DFT results

[r²SCAN] tetragonal BiZn2Sc5 (space group I4/mcm): number of electrons in occupied 6p states per Bi atom = 4.0, centroid of the occupied Bi 6p PDOS (E_F = 0) = -3.41 eV
[r²SCAN] rhombohedral Al3Ca2Ge (space group R-3m): number of electrons in occupied 3p states per Al atom = 2.5, centroid of the occupied Al 3p PDOS (E_F = 0) = -3.16 eV, number of electrons in occupied 4s states per Ge atom = 1.5, centroid of the occupied Ge 4s PDOS (E_F = 0) = -8.33 eV, number of electrons in occupied 4p states per Ge atom = 3.4, centroid of the occupied Ge 4p PDOS (E_F = 0) = -2.89 eV
[r²SCAN] rhombohedral Na3RhN6O12 (space group R-3m): number of electrons in occupied 4d states per Rh atom = 7.7, normalized first moment of the occupied Rh 4d projected density of states about the VBM = -2.05 eV, number of electrons in occupied 2p states per N atom = 2.5, normalized first moment of the occupied N 2p projected density of states about the VBM = -7.22 eV, number of electrons in occupied 2p states per O atom = 4.5, normalized first moment of the occupied O 2p projected density of states about the VBM = -3.66 eV
[r²SCAN] trigonal Ir2PdF9 (space group P321): number of electrons in occupied 4d states per Pd atom = 8.3, centroid of the occupied Pd 4d PDOS (E_F = 0) = -2.14 eV, number of electrons in occupied 5d states per Ir atom = 6.7, centroid of the occupied Ir 5d PDOS (E_F = 0) = -2.80 eV, number of electrons in occupied 2p states per F atom = 5.5, centroid of the occupied F 2p PDOS (E_F = 0) = -5.28 eV
[r²SCAN] monoclinic Zn2Pt2Ti (space group C2/m): number of electrons in occupied 3d states per Ti atom = 3.0, centroid of the occupied Ti 3d PDOS (E_F = 0) = -2.85 eV, number of electrons in occupied 5d states per Pt atom = 9.1, centroid of the occupied Pt 5d PDOS (E_F = 0) = -4.11 eV, number of electrons in occupied 3d states per Zn atom = 10, centroid of the occupied Zn 3d PDOS (E_F = 0) = -7.94 eV
[r²SCAN] rhombohedral VK2Te3O12 (space group R-3m): number of electrons in occupied 5p states per Te atom = 1.2, normalized first moment of the occupied Te 5p projected density of states about the VBM = -7.34 eV, number of electrons in occupied 2p states per O atom = 4.9, normalized first moment of the occupied O 2p projected density of states about the VBM = -4.05 eV
[r2SCAN+rVV10] tetragonal Bi4AuPd3Sr2 (space group P-4m2): number of electrons in occupied 4d states per Pd atom = 9.4, centroid of the occupied Pd 4d PDOS (E_F = 0) = -3.03 eV, number of electrons in occupied 5d states per Au atom = 9.7, centroid of the occupied Au 5d PDOS (E_F = 0) = -4.85 eV, number of electrons in occupied 6s states per Bi atom = 1.8, centroid of the occupied Bi 6s PDOS (E_F = 0) = -11.21 eV
[r2SCAN+U] orthorhombic MnGeO3 (space group Pmma): number of electrons in occupied 2p states per O atom = 5.1, normalized first moment of the occupied O 2p projected density of states about the VBM = -4.00 eV
[r2SCAN+U+rVV10] monoclinic NpCuCl6 (space group C2/m): number of electrons in occupied 3d states per Cu atom = 9.4, normalized first moment of the occupied Cu 3d projected density of states about the VBM = -3.79 eV, number of electrons in occupied 6d states per Np atom = 2.1, number of electrons in occupied 5f states per Np atom = 3.9, normalized first moment of the occupied Np 5f projected density of states about the VBM = -0.67 eV, number of electrons in occupied 3p states per Cl atom = 5.3
[r²SCAN] monoclinic GaLa3Si (space group P2_1/m): number of electrons in occupied 4p states per Ga atom = 2.1, centroid of the occupied Ga 4p PDOS (E_F = 0) = -1.48 eV, number of electrons in occupied 3p states per Si atom = 2.8, centroid of the occupied Si 3p PDOS (E_F = 0) = -1.99 eV
[r2SCAN+rVV10] monoclinic V2TaSe6 (space group C2/m): number of electrons in occupied 5d states per Ta atom = 3.7, number of electrons in occupied 3d states per V atom = 3.8, centroid of the occupied V 3d PDOS (E_F = 0) = -2.15 eV, number of electrons in occupied 4p states per Se atom = 4.4, centroid of the occupied Se 4p PDOS (E_F = 0) = -3.15 eV
[r2SCAN+U] trigonal MoSnKF6 (space group P3): number of electrons in occupied 4d states per Mo atom = 3.9, normalized first moment of the occupied Mo 4d projected density of states about the VBM = -2.55 eV, number of electrons in occupied 2p states per F atom = 5.6, normalized first moment of the occupied F 2p projected density of states about the VBM = -4.30 eV